{"compound": "solid Gd(C13H28N3)(C5H5)2 (C13H28N3 has SMILES CC(C)N=C([N-]C(C)C)N(C(C)C)C(C)C)", "system": "molecular crystal, space group P21/c, 4 formula units per primitive cell, hypothetical packing copied from the Y analogue", "method": "rev-vdW-DF2", "mean r(Gd–N) [angstrom]": 2.354, "mean r(Gd–C) [angstrom]": 2.690, "closest intermolecular C···H contact [angstrom]": 2.63, "closest approach of hydrogen atoms in different molecules [angstrom]": 2.20, "closest approach of carbon atoms in different molecules [angstrom]": 3.60}